Computed values

## Ca₃Mg₃Ni₄O₁₂ (Cmmm)
SevenNet-l3i5 (machine-learned potential) results
remark: doubtful: the cell and its end members may not have kept one structure
enthalpy of mixing ΔH_mix from the I4/mmm end members Ca₃Ni₂O₆ and Mg₃Ni₂O₆: 15.29 meV per atom